Simulation summary

La2YIr (#62) by r²SCAN -> net spin moment (with spin-orbit coupling) 0.40 μB per formula unit
Ba2CeUAs4 (#10) by r2SCAN+rVV10 -> states at Fermi level with spin-orbit coupling 0.86 per eV per atom